Simulation summary

free-standing (100) slab of polar orthorhombic (Pca21) Hf0.5Zr0.5O2 with 6 cation layers, polar axis c, Hf and Zr in alternate planes, 1×2 cell, bare, doped with 1 Be for Hf and 1 O vacancy per 51 Å² cell, dopants in the middle layers; one-shot HSE06 on r2SCAN+rVV10 orbitals and geometries (remark: not checked against measurements; the doped film is only metastable; includes a rearrangement of a face); solution energy (taking up wurtzite BeO and giving off monoclinic HfO2): 3.119 eV per Be